Calculated properties

At the r2SCAN+rVV10 level, the barium telluride Ba3Te2 in R-3m shows an electron occupation of the 5p subshell per barium atom of 6.0, a centre of gravity of the occupied Ba 5p states with respect to the Fermi energy of -14.65 eV, an electron occupation of the 5s subshell per tellurium atom of 1.9, a centre of gravity of the occupied Te 5s states with respect to the Fermi energy of -11.36 eV, an electron occupation of the 5p subshell per tellurium atom of 5.4 and a centre of gravity of the occupied Te 5p states with respect to the Fermi energy of -3.08 eV.
At the DFT (r2SCAN) level, intermetallic La2Pt3Ga6 in P-62m shows an unscreened Drude plasma energy of 3.78 eV, a lowest principal unscreened plasma frequency of 3.30 eV, an energy of the lowest-lying plasmon of 13.74 eV, a plasmonic figure of merit −ε′/ε″ at 633 nm of 0.65, a solar energy absorption of an opaque layer of 37 % and a T_lum (film thickness 10 nm) of 37 %.
In experiments on SnPd2 (Pnma), the density is 11.08 g/cm³ (paolovite, calculated from cell, X-ray). According to DFT (r2SCAN), paolovite (SnPd2) has a shear modulus of 22.0 GPa, a Young's modulus of elasticity of 62.8 GPa, a ν of 0.43, a density ρ of 10.9 g cm⁻³, an inverse volume compressibility of 141 GPa and an elastic anisotropy index Aᵁ of 1.9.
At the DFT (r2SCAN) level, intermetallic NiIrSn2 in Pnnm shows a mean Bader charge on nickel atoms of -0.26 e, a mean Bader charge on iridium atoms of -1.11 e and a mean Bader charge on tin atoms of 0.69 e.
At the DFT (r2SCAN) level, the scandium zirconium ruthenium boride ScZr2Ru5B2 in P4/mbm shows an imaginary part of the dielectric constant due to interband transitions at 3 eV of 22 and an imaginary part of the dielectric constant due to interband transitions at 5 eV of 15.
At the DFT (r2SCAN) level, Ca2Sc2CBi2 in I4/mmm shows a plasma energy of 0.78 eV, a square root of the mean-square Fermi velocity of 4.70 ×10⁵ m/s, a product of resistivity and mean free path of 412 ×10⁻¹⁶ Ω m², an ωp,min of 0.54 eV, a largest principal plasma frequency of 0.87 eV and a ρλ product along the best axis of 326 ×10⁻¹⁶ Ω m².
At the hybrid DFT (HSE06) level, PaO5P in C2/c shows a calculated Eg^dir of 5.02 eV, a calculated band gap with SOC of 4.72 eV and a calculated spin-orbit-corrected direct band-gap energy of 4.72 eV.
At the hybrid DFT (HSE06) level, ZnC4N2S4O8F12 in P21/c shows a calculated Eg^dir of 7.66 eV and a calculated band gap with SOC of 7.63 eV.
According to r2SCAN+rVV10, the cesium copper platinum chloride CsCu2PtCl8 in R-3 has a mean atomic volume of 24.5 Å³ per atom.
According to DFT (r2SCAN), the potassium holmium osmium oxide K3HoOs2O9 in P-3m1 has a mean atomic volume of 13.0 Å³ per atom.
At the r2SCAN+rVV10 level, C13H12Cl2O5 in P21 shows an electron occupation of the 2p subshell per carbon atom of 2.6, an occupied C 2p band center relative to the valence band maximum of -5.40 eV, an electron occupation of the 1s subshell per hydrogen atom of 0.6, an occupied H 1s band center relative to the valence band maximum of -5.83 eV, an electron occupation of the 2p subshell per oxygen atom of 4.4 and an occupied O 2p band center relative to the valence band maximum of -4.62 eV.
At the r2SCAN shifted to the HSE06 gap level, K2UO4 in I4/mmm shows a lowest photon energy with direct absorption coefficient α_dir ≥ 1 μm⁻¹ of 4.68 eV, a calculated absorption onset relative to the band gap of 0.76 eV, a lowest photon energy with direct absorption coefficient α_dir ≥ 10 μm⁻¹ of 4.73 eV, an α_dir(589 nm) of 0.00 per μm and a maximum theoretical PV efficiency for a 0.5-micrometer-thick absorber (direct absorption only) of 0.0 %.
At the DFT (r2SCAN) level, intermetallic LaMgZn in Pmma shows an avg. Bader vol. (La) of 26.9 Å^3, an avg. Bader vol. (Mg) of 18.5 Å^3 and an avg. Bader vol. (Zn) of 27.0 Å^3.
At the r2SCAN+rVV10 level, the barium gallium telluride Ba2GaTe4 in P21/m shows a mean atomic volume of 36.3 Å³ per atom.
At the r2SCAN+rVV10 level, GdK3Br3Cl3 in R3 shows an E_form of -2.25 eV/atom.
According to DFT (r2SCAN), the lithium nickel titanium oxide Li4NiTiO6 in C2 has a r2SCAN-calculated gap in the absence of spin-orbit effects of 1.84 eV.